Simulation summary

r²SCAN predicts that Y$_{4}$FeGa$_{6}$Ge$_{6}$ (space group Im$\bar{3}$m) has a minimum Fe–Ge interatomic distance of 2.51 Å, a minimum Ga–Ge interatomic distance of 2.80 Å and a minimum Y–Ga interatomic distance of 3.04 Å.
r²SCAN predicts that MnRhSi (space group Pnma) has a minimum Rh–Si interatomic distance of 2.35 Å and a minimum Mn–Si interatomic distance of 2.65 Å.
r2SCAN+rVV10 predicts that RbSb2F7 (space group P21/c) has a minimum Sb–F interatomic distance of 1.95 Å and a minimum Rb–F interatomic distance of 2.80 Å.
r2SCAN+U predicts that NaScPuCl6 (space group P-31c) has a minimum Sc–Cl interatomic distance of 2.52 Å, a minimum Pu–Cl interatomic distance of 2.83 Å and a minimum Na–Cl interatomic distance of 2.86 Å.